Simulation summary

(Be, Hf)-codoped w-GaN with Be on 25% and Hf on 25% of cation sites (relaxed lattice parameters and positions (zero stress), one Ga24Be12Hf12N48 SQS, no configurational averaging) was studied in r2SCAN+rVV10 (remark: the same calculation in HSE06 missed its lab check), where its theoretical energy gap (counting any defect levels) equals 2.53 eV.

Within binary-encounter-Bethe (BEB) theory on Hartree-Fock orbitals with an ωB97M-V threshold, gaseous NbCl5(NCMe) (name: (acetonitrile)pentachloroniobium) (remark: not checked against measurements) is found to have a maximum total electron-impact ionization cross section of 24.8 Å² and an electron energy at the peak of the ionisation cross section of 74 eV.

A Ni-for-Ti substitution in anatase TiO2 (I4_1/amd) (total magnetic moment 2 μB for q = +2 and 1 μB for q = +1) was studied in HSE06 hybrid DFT (remark: the same atoms are lower as another defect; the host also self-traps holes; such energies were too low in their lab check), where its E_abs for hole photoemission to the valence band from q = +2 (vertical) equals 1.80 eV.

Within DD-r2SCAN, B on Si's site next to S on C's site in 4H-SiC (P63mc) (in its lowest form at each charge) (remark: not checked against measurements) is found to have a lowest principal value of the force dipole tensor at defect charge q = 0 (positive when it dilates the crystal) of 3.0 eV, a middle principal value of the elastic dipole tensor P_ij at q = 0 (positive = expands the crystal) of 4.2 eV and a highest principal component of the elastic dipole tensor, P_max (charge state 0, positive for expansion of the host) of 7.2 eV.

An O atom (of a hydroxyl; neighbours Zn at 2.07 Å (which has 5 O), In at 2.25 Å (5 O), In at 2.26 Å (4 O); H at 0.993 Å; 0.99 Å from the defect) at interstitial H (charge -1; as a hydroxyl; nearest metals Zn at 2.4 Å, Zn at 2.4 Å, Zn at 2.4 Å, Zn at 2.4 Å and In at 2.5 Å) in amorphous InZnO_x (In/Zn = 1/2) was studied in r2SCAN meta-GGA (remark: not checked against measurements; a learned potential made the glass; it may ionize in a larger cell; metals trap two of the electrons, and in HSE06 such forms are almost never as stable as charge +1; without the cell's charged background, about 0.2 eV higher per unit of positive charge; with the core hole its sign may differ), where its initial-state O 1s core-level binding energy shift relative to the O average in the defect-free film equals 0.82 eV and its O 1s BE shift (initial state only, same atom, defective minus pristine) equals 0.64 eV.

A Fe-for-Sc substitution in cubic AlSc (Pm-3m) was studied in r2SCAN meta-GGA (remark: not checked against measurements; may not be converged with the cell's size), where its solution energy of Fe relative to bulk Fe and bulk Sc equals 1.45 eV.

A pair made of an Y-for-Hf substitution and a Sn-for-Hf substitution in baddeleyite-type HfO2 (charge -1, atom: Sn with 7 O at 1.99 to 2.56 Å, part of the defect) was studied in PBEsol ΔSCF on r2SCAN geometries (remark: such values missed their lab check, which had only other elements), where its Sn 3d core-level binding energy shift relative to substitutional Sn on the Hf site in charge state 0 equals -0.25 eV.

Within HSE06 hybrid DFT, polar orthorhombic Hf0.75Zr0.25O2 (space group 29) with a cation-site Si fraction of 6.25% (relaxed lattice parameters and positions (zero stress), one Hf23Zr7Si2O64 SQS, no configurational averaging) (remark: not checked against measurements) is found to have a unit-cell dimension a of 5.313 Å, a b-axis length of 5.001 Å and a unit-cell parameter c of 5.045 Å.

Within RPBE//rev-vdW-DF2, the reaction Ni(CH2CHCH2)(Cp)* → Ni(cyclo[CCHCHCHCH])(CH2CHCH2)* + H* on Ni/Si-terminated NiSi(111) precovered with 2.6 Si per nm² (A = 1.16 nm²) is found to have a barrier height from the adsorbed reactant to the transition state of 1.52 eV and a transition-state energy referenced to the vapour-phase reactant of 1.02 eV.

Within HSE06 on r2SCAN+rVV10 geometries, t-HfO2:Gd (P42/nmc) with 6.25% Gd on the cation sublattice and 1.56% charge-compensating V_O on the O sublattice (on a (111) polar-phase template at +3% epitaxial strain, in its own energetically favored orientation, one Hf30Gd2O63 quasirandom configuration) (remark: not checked against measurements; the tetragonal cell is distorted, and is tetragonal only on average; 4f levels left out) is found to have an E_HOMO − E_HOMO(polar Pca2_1 film), anion-aligned of -0.04 eV and an E_CBM − E_CBM(polar Pca21 film), aligned at the anions of 0.81 eV.

A pair made of a Ge-for-Ga substitution and a Fe-for-Ga substitution in wurtzite GaN (P6_3mc) (total magnetic moment 5 μB for q = +1 and 4 μB for q = 0) was studied in r2SCAN + one-dimensional multiphonon theory with HSE06 coupling (remark: other routes probably dominate; such values missed their lab check badly, and real capture can be far faster), where its direct non-radiative multiphonon capture cross-section for electrons at 300 K, defect initially in charge state +1 equals 9.1e-16 cm² and its σ_p (direct multiphonon, 300 K, q = 0) equals 2.7e-24 cm².

Within HSE06 on r2SCAN geometries, a Ga atom (neighbours O at 1.82, 1.85 and 1.90 Å; H at 1.64 Å; nearest metal Ga at 3.03 Å; 1.64 Å from the defect) at an O vacancy holding one H (charge -1; as H on metal; the missing O was bonded to 1 Ga and 2 Zn; nearest metals Ga at 1.8 Å, Zn at 1.9 Å, Zn at 2.5 Å, Ga at 2.9 Å and Zn at 3.4 Å) in amorphous In-Ga-Zn oxide (In:Ga:Zn = 1:3:6) (remark: such values missed their lab check; a learned potential made the glass; it may ionize in a larger cell; metals trap two of the electrons, and in HSE06 such forms are almost never as stable as charge +1) is found to have a C_Q(⁷¹Ga) of 16.2 MHz and an electric field gradient asymmetry parameter of 0.58.

Rh solute in tetragonal IrO2 (P4_2/mnm) (rich limits from the elemental reference phases or the onset of spontaneous vacancy formation, neglecting secondary compound phases) was studied in RPBE on r2SCAN geometries (remark: not checked against measurements), where its equilibrium E_a for interstitial diffusion from the ground-state site, Ir-rich equals 5.40 eV and its equilibrium E_a for interstitial diffusion from the ground-state site, O-rich equals 7.22 eV.

A Ga-on-P antisite in zinc-blende GaP (charge +1, spin 3/2, about Td symmetry, nucleus: P with 4 Ga at 2.36 Å, 6.68 Å from the atom with the most spin, mean of 12 alike) was studied in PBEsol on HSE06 geometries (remark: the ground state is unsure), where its net spin within the atom's Voronoi cell equals 0.003 electrons.

Within rev-vdW-DF2, monolayer HfS2 on a polar monolayer of CuBiP2S6 (√3×√3 on 1×1 cells, rotated by 30°, the polar layer strained to fit, the polar layer's dipole towards HfS2, which lies on its side with the Cu) (remark: not checked against measurements) is found to have an E_VBM − E_vac (top side) of -6.095 eV and a CBM energy referenced to the top-surface vacuum level of -5.353 eV.

tetragonal (P42/nmc) Hf0.5Zr0.5O2 with uncompensated vacancies on 3.12% of the O sites (clamped to the polar phase's (001) plane at -2% biaxial strain, in its own lowest orientation, one quasi-random Hf16Zr16O62 cell) was studied in DFT-LDA (remark: not checked against measurements), where its min(a_pc, b_pc, c_pc) equals 4.898 Å, its intermediate-length cell edge in the pseudocubic setting equals 5.091 Å and its maximum pseudocubic lattice parameter equals 5.113 Å.

Within r2SCAN-D4/SMD//B3LYP-D4, Si–N bond cleavage in Si(NHSiH3)(OH)2-NHSiH3 (a silicon nitride cluster model) by HF2⁻ with NH4⁺ in aqueous solution (3 explicit H2O added, c(etchant) = 1 mol/L, etchant parts already associated, a second alternative to the lowest path, associative) (remark: this method missed its lab check; ωB97M-V's Si-N barriers are far below those from measured etch rates) is found to have an effective activation Gibbs energy at 25 °C (maximum rise above the lowest preceding minimum, reactants included) of 50.4 kJ mol⁻¹.

the gas-phase protolysis Ru(EtCp)(dmpd) + HCOOH → Ru(HCOO)(dmpd) + EtCpH (EtCpH: 1-ethylcyclopentadiene, dmpd: 2,4-dimethylpentadienyl) was studied in ωB97X-D3(BJ), where its internuclear separation of the reacting Ru–C bond in the first reactant equals 2.18 Å, its Mayer bond order of the reacting Ru-C bond in the first reactant equals 2.23, its Hirshfeld charge of Ru in the first reactant equals 0.34 e, its separation between the H and O atoms of the second reactant's reacting bond equals 0.97 Å and its Mayer's bond order for the reacting hydrogen-oxygen bond in the second-listed reactant equals 0.95.

an O vacancy near the interface in ZrO2/SiO2/Si(001) (amorphous SiO2 at its second interface with ZrO2 (interface 3), 0.8 Å into the SiO2, site with 1 bonds to Si and 2 to Zr) was studied in HSE06 hybrid DFT (remark: one site in one model; a metastable level; not converged with the cell's size; this method missed its lab check), where its energy level above the valence band of silicon for a vertical change of charge state from +2 to +1 equals 1.62 eV, its Franck-Condon shift in the final state of the +2 → +1 charge transition equals 1.20 eV and its configuration coordinate displacement ΔQ for the +2/+1 transition equals 4.3 amu^½ Å.

An ordered monolayer of the sulfonic acid C12H26O3S (R-SO3H → RSO3* + ½ H2, R = dodecyl) on pristine Pt(111) (molecular coverage 3.75 nm⁻², 1 per periodic cell) was studied in BEEF-vdW on rev-vdW-DF2 geometries (remark: not checked against measurements), where its per-molecule reaction energy ΔE_r (from the uncoated surface and gaseous reactant, ΔE_r < 0 favorable) equals -0.88 eV and its substrate workfunction (WF) before SAM deposition equals 5.92 eV.

Within PBEsol on r2SCAN geometries, an extra Sb atom in amorphous La2O3 (charge +2, Fermi level at mid-gap, mean over cells' lowest sites) (remark: not checked against measurements; a learned potential made the glass; the glass settled further in some cells; this method may prefer other sites) is found to have a solution energy referenced to bulk Sb of 0.09 eV and an E_sol (ref. free Sb atom) of -3.00 eV.

Within DFT (PBEsol), the band of the In-O stretch of OH bonded to Ga and In (mixed with the skeletal bend at OH bonded to Ga and In; skeletal bend at Mo bonded to Cl and four O; one mode per cell) at the reacting site before the step O-H* + O-MoO2Cl* → (O)2MoO2* + HCl (earlier: MoO2Cl2 binds at O-H and loses Cl as HCl) on a-InGaZnO4 surface at a coverage of 6.9 OH/nm² (simulation cell of 1.2 nm²) (remark: such values missed their lab check in r2SCAN+rVV10; one small patch, and a learned potential made the glass; less sure, as it couples to atoms that were held) is found to have a harmonic vibrational wavenumber ν̃ of 404 cm-1.

Sc solute in hexagonal ZrB2 (P6/mmm) (rich limits from the elemental reference phases or the onset of spontaneous vacancy formation, neglecting secondary compound phases) was studied in r2SCAN meta-GGA (remark: this method missed its lab check; may not be converged with the cell's size; this route is in doubt), where its Zr-rich equilibrium activation enthalpy of diffusion via V_Zr, with its most stable site as the zero of energy equals 11.30 eV and its equilibrium activation energy for diffusion by the Zr vacancy mechanism, relative to its most stable site (B-rich limit) equals 8.10 eV.

Within ωB97M-V/SMD//B3LYP-D4 with no outer waters, aqueous [Zr(C4H5NO4)(OH)2(H2O)2] (distorted pentagonal bipyramidal, singlet, ligand bound by 1 amine N and 2 carboxyl O; ligand, in any protonation state: L-aspartate) is found to have a net atomic charge of zirconium from intrinsic atomic orbitals of 1.70 e, an intrinsic atomic orbital charge on the L-aspartate ligand of -1.14 e, an IAO group charge averaged over the hydroxide ligands of -0.47 e, an average intrinsic atomic orbital (IAO) charge per coordinated water molecule of 0.18 e and a max q_IAO(H) of 0.438 e.

the aqueous cleavage of the Si-Ge bond of Si(GeH3)(OH)2-GeH3 (a cluster model of SiGe) by OH⁻ (6 further explicit waters, etchant at 1 mol/L, associative path) was studied in ωB97M-V/SMD//B3LYP-D4 (remark: this method missed its lab check; ωB97M-V's barriers for Ge and SiGe are far above those from measured etch rates), where its effective activation Gibbs energy at 25 °C (maximum rise above the lowest preceding minimum, reactants included) equals 57.6 kJ mol⁻¹, its log₁₀(k_TST/s⁻¹) per bond (25 °C, [etchant] = 1 M) equals 2.7 and its decimal logarithm of the second-order Eyring rate coefficient per bond in dm³ mol⁻¹ s⁻¹ at 25 °C and infinite dilution equals 7.0.

Within PBEsol (partly with r2SCAN force constants) + T-matrix and Boltzmann transport, Mg in an interstitial position in corundum-type Ga2O3 (+2 charge state, excluding phonon scattering by free carriers, isotropic average) (remark: the same calculation in r2SCAN missed its lab check on dopants that give free carriers; the defect's scattering is probably a little low) is found to have a defect concentration for a 10% reduction in lattice thermal conductivity at 300 K of 4.3e+19 per cm³ and a defect concentration for a 50% reduction in lattice thermal conductivity at 300 K of 7.7e+20 per cm³.

Within optB88-vdW//rev-vdW-DF2, IrF6* → IrF5* + F* on Ir(111) already carrying 7.8 × 10¹⁴ O adatoms/cm² (A = 1.03 nm²) (remark: the same calculation in rev-vdW-DF2 missed its lab check on clean surfaces' barriers) is found to have a barrier height from the adsorbed reactant to the transition state of 1.13 eV, a transition-state energy referenced to the vapour-phase reactant of -0.58 eV and a transition-state energy relative to that on the clean surface, both referenced to the gas phase of 1.76 eV.

Within r2SCAN+rVV10, Co_6 adsorbed on Cl-covered α-cristobalite SiO2(101) (4.9 Cl/nm²) (remark: this method missed its lab check; reactions weren't searched for, so a lower one may exist) is found to have an energy of the configuration with broken surface bonds relative to the lowest-energy intact one of -3.27 eV.

Within HSE06-D3(BJ)//r2SCAN+rVV10, the etch step (*Ge)2GeF2 + Cl2(g) → (*Ge)GeClF2 + *GeCl (Cl2 breaking the Ge-Ge back bond; once the site has reacted with 1 F2) on Ge(111) with one F on each top Ge atom (cell area 1.25 nm²) (remark: not checked against measurements; an adsorbed atom starts beneath the surface; other bonds change too) is found to have an energy of reaction, separated reactants to product of -1.45 eV.

Within binary-encounter-Bethe (BEB) theory on G0W0 levels//ωB97X-D3(BJ), gaseous SrS (name: strontium monosulfide) (remark: not checked against measurements) is found to have an electron energy at the peak of the ionisation cross section of 35 eV.

Within r2SCAN+rVV10, ZrS2 (P-3m1) (1T polytype, in shear on (0001) along [1-100], other stresses relaxed) (remark: the indices depend on the axes' setting, which may be turned 180° about c from the usual one) is found to have a change in volume when sheared to 1.4% strain of 0.0 %, a change in volume when sheared to 3.5% strain of 0.2 %, a change in volume when sheared to 7% strain of 0.8 %, a change in volume when sheared to 8.8% strain of 1.1 %, a change in volume when sheared to 10.5% strain of 1.4 % and a change in volume when sheared to 14% strain of 2.1 %.

An ordered monolayer of the carboxylic acid C12H24O2 (R-COOH → RCOO* + ½ H2, R = undecyl) on pristine Ni(111) (molecular coverage 3.85 nm⁻², 1 per periodic cell) was studied in optB88-vdW on rev-vdW-DF2 geometries (remark: not checked against measurements), where its per-molecule reaction energy ΔE_r (from the uncoated surface and gaseous reactant, ΔE_r < 0 favorable) equals -2.18 eV.